Computed values

With DFT-HSE06, we obtain for a substitutional N impurity at the Se site in Bi3InSn2Se8 (C2/m) (site 4i at 0.34 0 0.32) a transition level above valence band (0/-1) of 0.00 eV and a transition level below conduction band (0/-1) of 0.65 eV.